First-principles data

compound & system & theory & remark & result \\
\hline
reaction Rh(EtCp)(chd)* → Rh(cyclo[CH2CHCHCHCHCH])(EtCp)* + H* on Rh(111) precovered with 5.7 NH per nm² & 1.57 nm² cell, chd: 1,3-cyclohexadiene & harmonic transition-state theory on RPBE//rev-vdW-DF2 & may be too fast, as any rise to the separated fragments isn't counted; the reactant is unbound in this method, so this means little & log10 k_fwd (s⁻¹) at 200 °C -1.1; log10 k_fwd (s⁻¹) at 300 °C 1.4; log10 k_fwd (s⁻¹) at 400 °C 3.2 \\
MoO2Br2* → MoO2Br* + Br* over Si-terminated tetragonal MoSi2(112) in the presence of 4.0 N(CH3)2 per nm² & 1.24 nm² surface supercell & harmonic transition-state theory on RPBE//rev-vdW-DF2 & the surface itself rearranges; the saddle has no imaginary mode on a rigid slab; may be too fast, as any rise to the separated fragments isn't counted; the reactant is unbound in this method, so this means little & log10 k_fwd (s⁻¹) at 200 °C 9.5; log10 k_fwd (s⁻¹) at 300 °C 10.0; log10 k_fwd (s⁻¹) at 400 °C 10.4 \\
HCOOH* decomposition into HCO* and OH* on the Ru(0001) surface carrying 1.3 chd per nm² & 1.59 nm² cell, chd: 1,3-cyclohexadiene & harmonic transition-state theory on r2SCAN+rVV10//rev-vdW-DF2 & the same calculation in rev-vdW-DF2 missed its lab check on clean surfaces' barriers; the search may have missed a lower arrangement of the layer & log10 k_fwd (s⁻¹) at 200 °C 10.7; log10 k_fwd (s⁻¹) at 300 °C 10.9; log10 k_fwd (s⁻¹) at 400 °C 11.1 \\
the reaction cyclo[CCCHCCH(O)CH]* → CHCCCHCCHO* on Ir(100) & - & harmonic transition-state theory on r2SCAN+rVV10//rev-vdW-DF2 & the same calculation in rev-vdW-DF2 missed its lab check on barriers & log10 k_fwd (s⁻¹) at 200 °C 6.9; log10 k_fwd (s⁻¹) at 300 °C 8.1; log10 k_fwd (s⁻¹) at 400 °C 9.0; log10(k_rev/s⁻¹) at 300 °C -11.2 \\
reaction Ni(Me-amd)2* → Ni(CH3NC(CH3)NCH2)(Me-amd)* + H* on Ni/Si-terminated NiSi(111) precovered with 1.3 Me-amd per nm² & 1.54 nm² cell, Me-amd: N,N'-dimethylacetamidinate & harmonic transition-state theory on r2SCAN+rVV10//rev-vdW-DF2 & the same calculation in rev-vdW-DF2 missed its lab check on clean surfaces' barriers; may be too fast, as any rise to the separated fragments isn't counted & log10 k_fwd (s⁻¹) at 200 °C 4.7; log10 k_fwd (s⁻¹) at 300 °C 6.2; log10 k_fwd (s⁻¹) at 400 °C 7.2; log10 of the reactive sticking probability at 300 °C, assuming no blocking by the layer 0.0 \\
Mo(CH2CHCH2)4* dissociation to Mo(CH2CHCH2)3* + CH2CHCH2* on CH2CHCH2-precovered Mo(110) (2.9 CH2CHCH2 nm⁻²) & 1.75 nm² surface supercell & harmonic transition-state theory on RPBE//rev-vdW-DF2 & the layer rearranges into a higher form than its reference, and a lower one may exist; the search may have missed a lower arrangement of the layer; no saddle, and the path may rise further; may be too fast, as any rise to the separated fragments isn't counted; the reactant is unbound in this method, so this means little & log10 k_fwd (s⁻¹) at 200 °C 13.0; log10 k_fwd (s⁻¹) at 300 °C 13.1; log10 k_fwd (s⁻¹) at 400 °C 13.1 \\
reaction Co(CH3C(O)CC(CH3)O)(acac)2* → Co(acac)2* + CH3C(O)CC(CH3)O* on Co/Si-terminated CoSi2(110) & acac: acetylacetonate & harmonic transition-state theory on optB88-vdW//rev-vdW-DF2 & the same calculation in rev-vdW-DF2 missed its lab check on barriers; the barrier may be too low, as DFT didn't follow the whole path; the saddle is mainly another motion than the bond's breaking & log10 k_fwd (s⁻¹) at 200 °C 11.1; log10 k_fwd (s⁻¹) at 300 °C 11.4; log10 k_fwd (s⁻¹) at 400 °C 11.6 \\